We ran r2SCAN on Ta4C2SbAs in P-6m2 and found that its electric field gradient (EFG) V_zz at arsenic nuclei is -1.33 ×10²¹ V/m², its arsenic electric field gradient (EFG) asymmetry parameter is 0.00, its absolute value of eQV_zz/h at the arsenic nucleus is 10.0 MHz and its highest As NQR frequency is 5.02 MHz. When BiAgLi2F6 in R3 is calculated with r²SCAN shifted to the HSE06 gap+SOC, the lowest photon energy with direct absorption coefficient α_dir ≥ 1 μm⁻¹ is 4.83 eV, the calculated absorption edge offset above E_g is 0.12 eV, the lowest photon energy with direct absorption coefficient α_dir ≥ 10 μm⁻¹ is 6.15 eV, the direct optical absorption coefficient α at λ = 589 nm is 0.00 per μm and the photovoltaic efficiency limit of a 0.5 μm film from direct optical transitions is 0.0 %.